First-principles data

r²SCAN run on V₂Mn₃Al in P3̄m1 finished: mean imaginary relative permittivity ε″ due to interband transitions in the 800–2500 nm range = 23.5, spectrally averaged (700–1350 nm) volume-normalised absorption of a small nanosphere in water = 5.7 μm² per μm³, spectrally averaged (400–700 nm) volume-normalised absorption of a small nanosphere in water = 10.6 μm² per μm³
r²SCAN run on Nd₄GeTe₃ in I4/mmm finished: mean imaginary relative permittivity ε″ due to interband transitions in the 800–2500 nm range = 8.2, spectrally averaged (700–1350 nm) volume-normalised absorption of a small nanosphere in water = 14.3 μm² per μm³, spectrally averaged (400–700 nm) volume-normalised absorption of a small nanosphere in water = 15.7 μm² per μm³
r²SCAN run on LaPt₂B₂C (lanthanum platinum borocarbide) in I4/mmm finished: mean imaginary relative permittivity ε″ due to interband transitions in the 800–2500 nm range = 12.4, spectrally averaged (700–1350 nm) volume-normalised absorption of a small nanosphere in water = 8.7 μm² per μm³, spectrally averaged (400–700 nm) volume-normalised absorption of a small nanosphere in water = 16.0 μm² per μm³
r²SCAN run on Fe₉Co₇ in Pm3̄m finished: mean imaginary relative permittivity ε″ due to interband transitions in the 800–2500 nm range = 20.2, spectrally averaged (700–1350 nm) volume-normalised absorption of a small nanosphere in water = 5.9 μm² per μm³, spectrally averaged (400–700 nm) volume-normalised absorption of a small nanosphere in water = 13.4 μm² per μm³
r²SCAN run on MnGaGe in P4/nmm finished: mean imaginary relative permittivity ε″ due to interband transitions in the 800–2500 nm range = 29.2, spectrally averaged (700–1350 nm) volume-normalised absorption of a small nanosphere in water = 4.6 μm² per μm³, spectrally averaged (400–700 nm) volume-normalised absorption of a small nanosphere in water = 12.0 μm² per μm³
r2SCAN+rVV10 run on Mn3Pd7 in C2/m finished: mean imaginary relative permittivity ε″ due to interband transitions in the 800–2500 nm range = 46.7, spectrally averaged (700–1350 nm) volume-normalised absorption of a small nanosphere in water = 4.9 μm² per μm³, spectrally averaged (400–700 nm) volume-normalised absorption of a small nanosphere in water = 13.4 μm² per μm³
r²SCAN run on SmIrSb in Pnma finished: mean imaginary relative permittivity ε″ due to interband transitions in the 800–2500 nm range = 21.7, spectrally averaged (700–1350 nm) volume-normalised absorption of a small nanosphere in water = 7.4 μm² per μm³, spectrally averaged (400–700 nm) volume-normalised absorption of a small nanosphere in water = 14.6 μm² per μm³
r²SCAN run on KCuMnSe3 in P21/m finished: mean imaginary relative permittivity ε″ due to interband transitions in the 800–2500 nm range = 9.7, spectrally averaged (700–1350 nm) volume-normalised absorption of a small nanosphere in water = 8.9 μm² per μm³, spectrally averaged (400–700 nm) volume-normalised absorption of a small nanosphere in water = 15.8 μm² per μm³